Formula & System & Method & Remark & Result \\
\hline
pristine Ru(0001) & reaction Ru(tmm)(CO)3 → Ru(tmm)(CO)2* + CO* (Ru(tmm)(CO)3 = tricarbonyl(trimethylenemethane)ruthenium) at a full inhibitor layer of HCOOH (bound by HCOOH → CHO2* + ½ H2; 7.6 per nm²), A = 1.57 nm² per cell & r²SCAN+rVV10 & the inhibitors move aside, over an unknown barrier & Bader charge of the reacting C atom at the transition state 1.23 e \\
methylated a-SiO₂ representing SiOCH, with surface densities of 2.8 nm⁻² for Si-CH₃ and 1.4 nm⁻² for OH & reaction [CH2O3S]H* + RuO4 → [CH2O3S]ORuO2(OH)* at a full inhibitor layer of methanesulfonic acid (bound by MeSO3H + OH* → CH3SO3* + H2O; 0.7 per nm²), A = 1.45 nm² per cell & r²SCAN+rVV10 & an unconfirmed saddle; one patch of a glass that a learned potential made; the slab may have a lower form & Bader charge of the reacting C atom at the transition state -0.24 e; Bader charge of the reacting H atom at the transition state 0.47 e \\